Simulation summary

Calculations on Ag₂Na₃Sr₉ (P-3m1, trigonal) with r²SCAN yield a net spin moment of 0.00 μB/atom.
Calculations on Ca2TaMoO6 (P21/c) with r2SCAN+U yield a V/N of 12.3 A^3/atom.
Calculations on Mg₁₅O₃₂PdSi₈ (R-3m, rhombohedral) with r2SCAN0 yield a density of 3.85 g/cm³ and an energy relative to competing phases of 68 meV atom⁻¹.
Calculations on Nb2Cu3Sb4 (P63/mmc) with r²SCAN yield a density of 7.76 g/cm³, an energy relative to competing phases of 166 meV atom⁻¹, a cohesive energy of the solid of 3.91 eV atom⁻¹ and a N(EF) of 0.45 per eV per atom.
Calculations on CsBSe3 (P21/c) with HSE yield a computed smallest direct band-gap energy Eg,dir of 2.76 eV and a computed band gap in the presence of spin-orbit coupling of 2.67 eV.
With HSE, we obtain for half-Heusler PtSbSc a computed E_gap of 0.96 eV.
With r²SCAN, we obtain for Fe13Ga3 (Amm2) a maximum local moment m_max of 2.79 Bohr magnetons, a magnetic polarization J of 2.03 T, a Fermi-level spin polarization magnitude of 43 % and an energy of the lowest non-ferromagnetic order relative to the ferromagnetic state of 116 meV per magnetic atom.
Calculations on Nb5Se2 (I4/mmm) with r2SCAN+D4 yield a V/N of 19.0 A^3/atom.